Calculated properties

## a-Al₂O₃ (7.2 OH/nm²), surface Al atom (bonded to 5 O, and to F of the adsorbate; 1.9 Å below the adsorbate-free surface's top heavy atom) beside intact adsorbed TiF4, coverage 0.90 per nm²
HSE06 ΔSCF on r2SCAN+rVV10 geometries results
remark: its lab check passed, but had no case like this; one small patch, and a learned potential made the glass; the surface is metastable, as it has a lower form; partly dissociated, with a bond stretched by over 18%; a bond of the surface opens
Al 2p3/2 relative binding energy (substrate line set to zero): 0.56 eV